Calculated properties

Within OFR2, a sheet of IrSnS4 (space group C2/m) (4 layers) is found to have a DOS within ~0.2 eV of E_F of 0.676 states/eV per atom. Within MS-B86bl, orthorhombic Nb₂MoWPt₂Al₁₀ (space group No. 42) (remark: doubtful: it includes the strain energy of another functional's geometry) is found to have a mixing energy relative to NbMoPtAl₅ and NbWPtAl₅ in the Pmm2 structure of -0.617 meV/atom.